Calculated properties

| formula | symmetry | functional | remark | result |
|---|---|---|---|---|
| langasite-type Ca₃Al₃NbSi₂O₁₄ | - | r2SCAN | - | mean atoms-in-molecules (AIM) charge on Ca 1.66 e; mean atoms-in-molecules (AIM) charge on Al 2.57 e; mean atoms-in-molecules (AIM) charge on Nb 2.91 e; mean atoms-in-molecules (AIM) charge on Si 3.31 e; mean atoms-in-molecules (AIM) charge on O -1.59 e |
| tetragonal RhIrPt | I4mm, tetragonal | r2SCAN | - | mean atoms-in-molecules (AIM) charge on Rh 0.15 e; mean atoms-in-molecules (AIM) charge on Ir 0.03 e; mean atoms-in-molecules (AIM) charge on Pt -0.18 e |
| In2WO6 | P42/mnm | r2SCAN | - | density of states effective mass for electrons 0.69 m_e; effective conduction band density of states (300 K) 1.4e+19 per cm³; gap to the next-higher conduction band 1.27 eV; hole mass 2.2 m_e; effective hole mass for density of states calculations 2.1 m_e; NV (300 K) 7.5e+19 per cm³ |
| orthorhombic La₄AgGeO | Cmcm, orthorhombic | r2SCAN | - | ρλ product along the least favorable axis 46.0 ×10⁻¹⁶ Ω m² |
| monoclinic Na₃AlCr₂S₆ | C2/m, monoclinic | r2SCAN | - | average Bader volume of Na 8.9 Å³; average Bader volume of Al 4.7 Å³; average Bader volume of Cr 9.8 Å³; average Bader volume of S 27.2 Å³ |
| cubic Fr₂AgCmBr₆ | Fm3̄m, cubic | r2SCAN+rVV10 shifted to the HSE06 gap | - | direct-transition absorption onset at α = 10 × 10⁴ cm⁻¹ 5.90 eV; absorption coefficient at 589 nm from direct transitions 0.00 per μm; limiting efficiency of a 0.5-micrometre-thick solar cell based on the direct absorption spectrum 0.0 % |
| stibioclaudetite (SbAsO₃) | - | r2SCAN+rVV10 | - | second-order elastic constant C11 60.0 GPa; second-order elastic constant C12 11.0 GPa; second-order elastic constant C13 10.5 GPa; second-order elastic constant C22 43.4 GPa; second-order elastic constant C23 13.2 GPa; second-order elastic constant C33 47.7 GPa |
| tetragonal YZrAs | I4/mmm, tetragonal | r2SCAN | - | electronic density of states at the Fermi level N(EF) 0.80 per eV per atom |
| MgNbPt6 | P4/mmm | r2SCAN | - | occupation n_4d per Nb atom 4.0; normalized first moment of the occupied Nb 4d projected density of states about EF -3.93 eV; occupation n_5d per Pt atom 9.0; normalized first moment of the occupied Pt 5d projected density of states about EF -3.64 eV |
| cubic Y₆In₂C | Fm3̄m, cubic | r2SCAN | - | average Bader volume of Y 19.8 Å³; average Bader volume of In 46.4 Å³; average Bader volume of C 18.8 Å³ |
| tetragonal La₂Rh₃CuGa₄ | P4̄m2, tetragonal | r2SCAN | - | CIE 1976 lightness 81; CIE a* -4; CIELAB b* 3; C* value in CIELAB color space 5 |
| trigonal NaAcCu₂Sb₂ | P3̄m1, trigonal | HSE06 | - | computed electronic band gap 0.00 eV |
| TiNiSi-type HoPdAl | - | r2SCAN | 4f levels left out | computed electronic band gap 0.00 eV |
| PaCo2SiC | Cmcm | r2SCAN | - | net magnetic moment μ 0.00 μB/atom |
| CsCl-type CsI | Pm3̄m, cubic | r2SCAN+rVV10 | - | occupation n_5p per Cs atom 6.0; VBM-referenced center of mass of the occupied Cs 5p partial DOS -7.34 eV; occupation n_5p per I atom 5.7; VBM-referenced center of mass of the occupied I 5p partial DOS -0.69 eV |
| orthorhombic MnIn₂OsO₈ | Cmmm, orthorhombic | r2SCAN+U | - | average Bader volume of Mn 8.8 Å³; average Bader volume of In 11.4 Å³; average Bader volume of Os 9.4 Å³; average Bader volume of O 12.8 Å³ |
| orthorhombic Ra₄Te₃Se | Cmmm, orthorhombic | r2SCAN+rVV10 | - | electron effective mass m* 0.41 m_e |
| rhombohedral SrPt₂In | R3̄m, rhombohedral | r2SCAN | - | ε″ (interband, 0.5 eV) 52; ε″ (interband, 0.75 eV) 36; ε″ (interband, 1 eV) 22; ε″ (interband, 1.25 eV) 11; ε″ (interband, 1.5 eV) 14; ε″ (interband, 2 eV) 8.2 |
| orthorhombic VWCr | Cmcm, orthorhombic | r2SCAN | - | avg. Im ε_inter for λ from 800 to 2500 nm 47 |
| monoclinic AsSe₂ | C2/m, monoclinic | r2SCAN with spin–orbit coupling | - | valence-band spin splitting Δv 0.00 meV; VB spin-splitting coefficient α 0.00 eV Å; conduction-band spin splitting 0.00 meV; spin-splitting strength α in the conduction band 0.00 eV Å |
| monoclinic C₁₂H₁₀CuN₂O₆ | Cc, monoclinic | r2SCAN+rVV10 | - | occupation n_2p per N atom 3.6; VBM-referenced center of mass of the occupied N 2p partial DOS -5.08 eV; occupation n_1s per H atom 0.6; VBM-referenced center of mass of the occupied H 1s partial DOS -6.47 eV; occupation n_3d per Cu atom 9.3; VBM-referenced center of mass of the occupied Cu 3d partial DOS -2.58 eV |
| Rb2InPuCl6 | P21/c | HSE06 | - | computed electronic band gap 3.05 eV |
| triclinic Li₃Ni₅OF₁₁ | P1, triclinic | r2SCAN+U shifted to the HSE06 gap | - | refractive index at 589 nm in a direction 55° from the a axis 1.56; principal refractive index at 589 nm (axis inclined 5° to c) 1.58; RI at 589 nm (vibration direction 31° from b) 1.59 |
| tetragonal Cs₂CaCdBi₂ | P4̄m2, tetragonal | r2SCAN with spin–orbit coupling | - | valence-band spin splitting Δv 0.00 meV; conduction-band spin splitting 6 meV; spin-splitting strength α in the conduction band 0.62 eV Å |
| tetragonal HfTiAl₂ | P4/mmm, tetragonal | r2SCAN | - | ωp 5.12 eV; rms Fermi velocity ⟨v_F²⟩^(1/2) 4.84 ×10⁵ m/s; electrical resistivity times electron MFP 9.53 ×10⁻¹⁶ Ω m²; minimum plasma frequency 4.79 eV; ωp,max 5.27 eV; product of bulk resistivity and mean free path (ρ0λ) along the optimal axis 8.88 ×10⁻¹⁶ Ω m² |
| monoclinic Zr₂NiGe | P2₁/m, monoclinic | r2SCAN | - | ρλ product along the least favorable axis 22.6 ×10⁻¹⁶ Ω m² |
| orthorhombic Ta₁₂Sn₃Bi | Pmmm, orthorhombic | r2SCAN | - | main component Vzz of the EFG tensor at Bi 2.52 ×10²¹ V/m²; EFG asymmetry (Bi) 0.04; magnitude of CQ(Bi) 25.7 MHz; highest NQR transition frequency for Bi 4.28 MHz |
| CuAu3Zn6 | P21/m | r2SCAN | - | computed electronic band gap Eg with SOC included 0.00 eV |
| GeNb2O6 | Cc | r2SCAN | - | main component Vzz of the EFG tensor at Ge -15.5 ×10²¹ V/m²; EFG asymmetry (Ge) 0.18; magnitude of CQ(Ge) 73.5 MHz; highest NQR transition frequency for Ge 12.2 MHz |
| monoclinic Tl₂Nb₃Br₉ | C2/m, monoclinic | r2SCAN+rVV10 | - | incompressibility 21 GPa |
| tetragonal CrHfTaO₆ | P4₂nm, tetragonal | r2SCAN+U | - | occupation n_3d per Cr atom 4.0; VBM-referenced center of mass of the occupied Cr 3d partial DOS -2.06 eV; occupation n_5d per Hf atom 1.6; VBM-referenced center of mass of the occupied Hf 5d partial DOS -4.07 eV; occupation n_5d per Ta atom 2.3; VBM-referenced center of mass of the occupied Ta 5d partial DOS -4.51 eV |
| trigonal Ag₂Au₇ | P3̄1m, trigonal | r2SCAN | - | atomic volume 17.5 Å^3/atom |